At the rev-vdW-DF2//r2SCAN+rVV10 level, the removal of one surface atom as CuO(g) on Cu(100) surface carrying 23.7 adsorbed oxygen atoms per nm², with no termination before adsorption (1.01 nm² cell) (remark: not checked against measurements; a rebuilt layer, which a real surface needn't reach; an upper bound; its electronic state is in doubt; r2SCAN+rVV10's magnetism here may be an artefact) shows an energy cost of removal at the easiest site found, with any ligands abstracted from the surface of 5.44 eV.

At the rev-vdW-DF2 level, a cluster of 2 Au atoms on a single layer of 1T-HfS2 (unreacted with the surface) (remark: the same calculation in r2SCAN+rVV10 missed its lab check) shows an energy of the heaped or upright form less the flat-lying form of -0.22 eV.

At the rev-vdW-DF2 level, the reaction CH3CO* → CH3C* + O* on Ru(10-11) (remark: not checked against measurements) shows a ΔEr (each adsorbed species calculated separately) of -1.18 eV.

At the PBE0-D3(BJ)//ωB97X-D3(BJ) level, the reaction CH2FCl(g) + e⁻ → CHFCl⁻(g) + H(g) (remark: not checked against measurements) shows a 0 K thermochemical threshold energy of 3.09 eV.

According to rev-vdW-DF2, surface decomposition of C2H5* to C2H4* + H* on the Si termination of CoSi2(111) (remark: the barrier may be too low, as DFT didn't follow the whole path) has a C-H bond length in the transition state (breaking bond) of 1.63 Å, a magnitude of the imaginary frequency at the transition state in the rigid-slab approximation of 745 cm⁻¹, a Bader charge on the adsorbate in the transition state (net) of -0.82 e and a zero-point energy correction to the forward activation energy of -0.14 eV.

According to PBEsol ΔSCF on HSE06 geometries, a Ga atom (bonded to 4 O at 1.77 to 2.08 Å; 5.0 Å from the defect's centre; 0.2 Å into the β-Ga2O3 from the interface) at an O vacancy with added H (charge +3; 4.6 Å into the β-Ga2O3 from the interface) in a stack of amorphous Al2O3 on β-Ga2O3(-201) (remark: atoms' shifts narrowly missed their lab check; one small model of the interface; the glass has partly ordered; includes a wider rearrangement of the stack; atoms move off their sites; the passivant doesn't stay bonded at the defect) has a core-level Ga 2p binding-energy shift (relative to the mean line inside the β-Ga2O3 without the defect) of 0.97 eV, an initial-state part of the Ga 2p shift (relative to the mean line inside the β-Ga2O3 without the defect) of 1.12 eV and a final-state (screening) part of the Ga 2p shift (relative to the mean line inside the β-Ga2O3 without the defect) of -0.15 eV.

According to HSE06 on r2SCAN geometries, a recoiling C atom in carbon [Fd-3m, cubic] (bonded to 4 C, 184-atom cell at 0 K, kicked along [-1 0.19 0], 47° from pointing at a bonded neighbour, on a line that passes 0.7 Å from the C atom 3.5 Å ahead, one trajectory after a recoil of 35.7 eV) (remark: not checked against measurements) has an excess potential energy ΔE_pot over the pristine lattice at the trajectory's highest-energy snapshot of 29.75 eV.

According to r2SCAN+rVV10, the reaction SiH4(g) → SiH3* + H* (dissociative adsorption; SiH3 goes to the As atom and H to the Ga atom) at two bonded surface atoms (bare Ga and bare As) on clean cation-polar (A) GaAs(111)-2×2 surface (1.66 nm² cell) has a Bader charge of reacting Ga (TS) of 0.78 e, a Bader charge of reacting As (TS) of -0.87 e, a Bader charge of reacting Si (TS) of 2.37 e and a Bader charge of reacting H (TS) of -0.44 e.

At the optB88-vdW//rev-vdW-DF2 level, AlBrCl2 adsorbed on Al-terminated γ-TiAl(110) (remark: the same calculation in rev-vdW-DF2 missed its lab check) shows an Ead (negative = bound) of -2.04 eV and an E_form using solid Al and HBr, HCl and H2 gases as references of -5.32 eV.

According to LC-ωPBE-D3(BJ)/SMD//B3LYP-D4, the aqueous cleavage of the Si-O bond of SiF2-O in the ring SiF2O(SiH2O)4 (a cluster model of SiO2) by water (3 further explicit waters, in pure water, associative path) (remark: this method missed its lab check; in ωB97M-V/SMD it lies below a neighboring minimum, so is no barrier from that side) has a G(TS2) − G(separated reactants) for H transfer at 25 °C of 14.9 kJ mol⁻¹, a ΔG(TS3, H transfer) vs. separated reactants at 25 °C of 32.5 kJ mol⁻¹ and a fourth transition-state free energy with respect to infinitely separated reactants (silicon–oxygen bond cleavage, 25 °C) of 40.7 kJ mol⁻¹.

At the ωB97M-V/SMD//B3LYP-D4 level, the aqueous cleavage of the Si-O bond of Si(CH3)3-OSi(OH)3 (a cluster model of a silylated oxide or low-k film) by HF2⁻ with NH4⁺ (3 further explicit waters, etchant at 1 mol/L, its parts already together, direct path with no adduct) (remark: this method missed its lab check) shows a Gibbs free energy barrier at 25 °C (largest rise from the reactants or any preceding minimum) of 77.3 kJ mol⁻¹ and a log10(k_Eyring/s⁻¹) per bond at 25 °C with 1 mol/L pre-associated etchant of -0.7.

According to r2SCAN + Landauer transport, the bcc Mo(110)/melt-quenched Ta3SiN2/bcc Mo(110) junction with a Ta3SiN2 thickness of about 10 Å (mean of 3 small samples, listed from the bottom up, close-packed rows parallel) (remark: this method missed its lab check on sharp joins of pure metals; a learned potential made the glass) has a resistance–area product (RA) of 3.49 fΩ m².

At the r2SCAN level, a Ge dangling bond (backed by two Ge and one Si) near the interface of SiO2 on relaxed Si0.25Ge0.75(001) (0.5 Å into the Si0.25Ge0.75 from interface 2, total charge +1, reaction: Ge-H + H in a bond of the channel → bare Ge + H2) (remark: one path at one site in one model; the reactants have a lower arrangement; the same calculation in HSE06 missed its lab check) shows an initial state energy (EIS) with respect to the isolated neutral DB, gaseous H2 and a hole at the Si0.25Ge0.75 valence band edge of 0.37 eV.

According to ωB97M-V//ωB97X-D3(BJ), TaOF⁺ → F⁺ + TaO in the gas phase (remark: not checked against measurements) has a D(0 K) of 15.10 eV.

According to HSE06, Te on O's site in monoclinic HfO2 [P21/c] (on the O site with 4 Hf neighbours at a mean 2.20 Å, net spin 1 μB at charge +5 and 0 μB at charge +4, in a metastable form at charge +5) (remark: it has rearranged away from the named sites; one charge is never the lowest (negative U); an unsure charge correction; the host also self-traps holes; such energies were too low in their lab check) has a Franck-Condon photoionization energy for hole release from charge +5 of 1.81 eV.

According to rev-vdW-DF2, a 5-layer stack of MoS2 in AbA BcB AbA BcB CbC stacking (sites lettered from the bottom, anions in capitals) (remark: not checked against measurements) has an interlayer gap d between layers 1 and 2 from the bottom, measured between facing atomic planes of 3.018 Å, an interlayer gap d between layers 2 and 3 from the bottom, measured between facing atomic planes of 3.017 Å, an interlayer gap d between layers 3 and 4 from the bottom, measured between facing atomic planes of 3.017 Å and an interlayer gap d between layers 4 and 5 from the bottom, measured between facing atomic planes of 3.041 Å.

According to one-shot HSE06 on r2SCAN+rVV10 orbitals and geometries, a freestanding Hf0.5Zr0.5O2 membrane with (111) faces and 2 cation layers, derived from the monoclinic P21/c polymorph (Hf and Zr in alternate planes, with 4 H2O taken up on each face per 49 Å² cell) (remark: this method missed its lab check; sensitive to the arrangement of H; the k-mesh can miss a band edge) has a bulk-referenced IP of the surface with the higher vacuum energy of 7.24 eV and an ionization energy from the bulk VBM at the surface with the lower vacuum level of 7.08 eV.

At the r2SCAN level, wurtzite GaN alloyed with Zn and Ta at 8.33% and 4.17% of the cation sites, respectively (stress-free, one quasi-random Ga42Zn4Ta2N48 cell, uniform polarization reversal through the layered hexagonal structure) (remark: the same calculation in r2SCAN+rVV10 missed its lab check; real films switch at far lower fields) shows an Ec,int from the path's maximum slope, forward direction of 33.0 MV/cm and a theoretical intrinsic coercivity from the steepest slope of the polarization-reversal path, backward of 33.8 MV/cm.

At the LAK on r2SCAN geometries level, a Zn atom (bonded to 4 O; 2.50 Å from the defect) at interstitial H (charge -1; as a hydroxyl; nearest metals Zn at 2.5 Å, In at 2.7 Å, Zn at 2.7 Å, In at 3.0 Å and Ga at 3.1 Å) in In-Ga-Zn oxide (amorphous, 2:2:1 metal atomic ratio) (remark: such values missed their lab check; a learned potential made the glass; metals trap two of the electrons, and in HSE06 such forms are almost never as stable as charge +1) shows a C_Q(⁶⁷Zn) of -13.4 MHz.

According to HSE06 (partly with r2SCAN force constants) + T-matrix, Hf_B in cubic boron arsenide [F-43m, cubic] (charge +1, Hf relaxed off the site) (remark: not checked against measurements; from a small supercell, whose images affect the defect strongly) has a phonon frequency at the scattering resonance of 2.3 THz.

At the r2SCAN-D4//ωB97X-D3(BJ) level, the gas-phase silylation Cu(dmap)2 + SiH4 → Cu(SiH3)(dmap) + Hdmap (Hdmap: 1-dimethylamino-2-propanol, dmap: 1-dimethylamino-2-propoxide) (remark: not checked against measurements) shows a H(products) − H(reactants) at 298 K of 109.5 kJ mol⁻¹.

According to r2SCAN, a free-standing 1.9 nm thick (110) film of RuAl [Pm-3m] (9 atomic layers, with 7.9 N atoms/nm² adsorbed in an ordered layer on the top face) (remark: not checked against measurements; for the clean film: magnetic here, unlike the bulk, perhaps spuriously) has an energy of adsorption per nitrogen atom from 1/2 N2, negative when bound, neglecting zero-point vibrations of -0.16 eV.

At the transition-state theory on rev-vdW-DF2//r2SCAN+rVV10 level, the reaction O-H* + RuO4 → O-RuO3(OH)* on amorphous TiO2 surface bearing 4.1 OH groups per nm² (1.46 nm² cell, gas at 10 Pa) (remark: this method missed its lab check on sticking probabilities; one patch of a glass that a learned potential made) shows an activation energy for reaction out of the adsorbed state from the Arrhenius equation at 250 °C of 1.07 eV, a log10[k(250 °C)/s⁻¹] for the adsorbed precursor state reacting of 1.1, a log10 kr (reverse reaction, kr in s⁻¹) at 250 °C of 9.7 and a base-10 logarithm of the per-site forward rate in s⁻¹ at 250 °C, assuming no reverse reaction of -7.5.

According to DD-RSH-CAM, Re_W in 2H-tungsten disulphide has a zero-phonon line energy E_ZPL for capture of a hole by the defect with charge 0 of 1.06 eV, a relaxation energy for hole capture in charge state 0 of 0.25 eV, an avg. phonon energy (h⁺ capture at q = 0) of 21 meV, a lower limit of the Huang-Rhys parameter for hole capture at q = 0 of 11.9, a classical hole capture barrier (q = 0) of 0.67 eV and an emission peak energy for radiative hole capture in charge state 0 of 0.81 eV.

At the r2SCAN on HSE06 geometries level, Ta_i in silicon (charge +1, spin 1, about C3v symmetry, nucleus: Si with 4 Si at 2.35 to 2.44 Å and 1 Ta at 2.75 Å, 2.75 Å from the atom with the most spin, mean of 3 alike) (remark: the ground state is unsure; sensitive to the k-mesh) shows a spin density integrated over the atom's Voronoi cell of 0.126 electrons.

According to harmonic transition-state theory on RPBE//rev-vdW-DF2, O* + NH2* → OH* + NH* on Si-terminated tetragonal WSi2(112) has a log10(k_rev/s⁻¹) at 300 °C, per site at unit coverages of 3.6.

At the PBE0-D3(BJ)//ωB97X-D3(BJ) level, dissociative electron attachment to gas-phase Ir(CO)3 producing Ir(CO)2⁻ and CO (remark: not checked against measurements) shows a 0 K thermochemical threshold energy of -0.41 eV.

According to RPBE ΔSCF on r2SCAN+rVV10 geometries, a C atom (bonded to 2 O and C) of intact adsorbed EtCOOH on bare TiN(100) (coverage 0.86 per nm²) (remark: not checked against measurements; at best metastable, as a reacted form is lower) has a C 1s binding energy shift relative to C bonded to 2 O and C in gas-phase propionic acid, after adding the work function of the adsorbate-free surface of -4.58 eV.

According to PBEsol ΔSCF on r2SCAN+rVV10 geometries, a C atom (bonded to H, 2 C and Ru; one of 8 alike) of intact adsorbed RuCp2 on bare β-Si3N4(0001) (coverage 0.67 per nm²) (remark: not checked against measurements; the surface is metastable, as it has a lower form; partly dissociated, with a bond stretched by over 18%) has a core-level C 1s binding-energy shift (relative to C bonded to H, 2 C and Ru in gaseous RuCp2) of 1.23 eV.

According to LAK on r2SCAN geometries, an In atom (bonded to 6 O; 3.00 Å from the defect) at an O vacancy holding one H (charge -1; as H on metal; the missing O was bonded to 3 In; nearest metals In at 1.5 Å, In at 2.1 Å, In at 2.4 Å, Zn at 2.4 Å and In at 3.6 Å) in non-crystalline In-Zn oxide of metal composition In:Zn = 2:1 (remark: such values missed their lab check, which had only other elements; a learned potential made the glass; it may ionize in a larger cell; metals trap two of the electrons, and in HSE06 such forms are almost never as stable as charge +1; includes a lasting rearrangement of the glass) has a ¹¹⁵In nuclear quadrupole coupling constant (C_Q) of -205 MHz.

According to r2SCAN+rVV10, the reaction O-H* + Mo(NtBu)2(NMe2)2 → O-Mo(NtBu)2(NMe2)* + HNMe2 (first ligand exchange) on hydroxylated α-Al2O3(0001) with 15.3 bridging OH/nm² (1.37 nm² cell) (remark: not checked against measurements; other bonds change too) has a reaction energy with both reactants and products at infinite separation of -1.45 eV and a reaction energy to the adsorbed product state, referenced to the separated reactants, before desorption of -0.67 eV.

According to r2SCAN + harmonic transition-state theory, a Si dangling bond (three C back bonds) near the interface of SiO2 with the polar faces of 4H-SiC (0.8 Å into the 4H-SiC from interface 1, the Si face, (0001), of 4H-SiC against SiO2, total charge 0, reaction: Si• + H2O → Si-OH + H) (remark: one path at one site in one model; the released atom ends up bonded, not free; only H's modes are counted, with one too many at the saddle; no tunnelling; not checked against measurements) has a hydrogen-to-deuterium isotope effect on the forward reaction rate at 125 °C of 1.4, a hydrogen-to-deuterium isotope effect on the forward reaction rate at 400 °C of 1.2, a kinetic isotope effect on the reverse rate constant, kH/kD, at 125 °C of 1.0 and a kinetic isotope effect on the reverse rate constant, kH/kD, at 400 °C of 1.0.